DFT results

LiZrPt2 (space group Fm-3m), at 2 GPa by r²SCAN => lattice parameter a 6.359 Å, ρ 12.61 g/cm3, average nearest-neighbour interatomic distance 2.754 Å
NbS (space group F-43m) by r²SCAN => theoretical electronic band gap 0.00 eV
tungsten diselenide (WSe2), sheet, on the lattice of PtSe2 by GGA-PBE (remark: doubtful) => average DOS within approximately ±0.2 eV of the Fermi level 0.490 states/eV per atom
Fe3Co2Ni intermetallic (space group Cmmm), -1.5% uniaxial strain along [100] by GGA-PBEsol => average DOS within approximately ±0.2 eV of the Fermi level 0.934 states/eV per atom, spin polarization near E_F -65.27 %, largest on-site spin moment 2.643 Bohr magnetons, E_strain 0.814 meV atom⁻¹, uniaxial stress σ (positive in tension) -1.545 GPa
Pt2HgS3 (space group P-3m1), on the lattice of Pt2HgSe3 by r²SCAN => average DOS within approximately ±0.4 eV of the Fermi level 0.209 states/eV per atom
In2GaAlO6 (indium gallium aluminum oxide) (space group Cm) by RPBE => harmonic mean of the directional hole effective masses 3.150 m0
SnPtTe4 (tin platinum telluride) (space group P2/m) by rev-vdW-DF2 => average DOS within approximately ±0.2 eV of the Fermi level 0.388 states/eV per atom
Pb2YNbO6 (lead yttrium niobium oxide) (space group Fm-3m) by PBE+rVV10L => electron effective mass 0.28 m0
NbWSe4 (niobium tungsten selenide) (space group P-6m2) by LDA (remark: doubtful: it includes the strain energy of another functional's geometry) => ΔH_f -0.69 eV atom⁻¹
Al2As3Bi2In3 (space group R3m) by vdW-DF-cx (remark: doubtful: it includes the strain energy of another functional's geometry) => ΔH_f -0.06 eV atom⁻¹
GeNi4Si (space group P-6m2) by GGA-PBE => atomic volume 11.6 Å³/atom
BiSbTe4Zn, sheet by LDA => ionization potential 4.97 eV